- clean Co(0001) surface, surface Co atom (bonded to 9 Co, and to Ta of the adsorbate; 0.1 Å below the adsorbate-free surface's top heavy atom) beside intact adsorbed TaCl5, coverage 1.19 per nm²: r²SCAN ΔSCF on r²SCAN+rVV10 geometries (remark: its lab check passed, but had no case like this; its calibration, in a metal, may not carry over; about the mean of a spin-split line) Co 2p3/2 binding energy (referenced to the Fermi level, calibrated to one measured line) 778.49 eV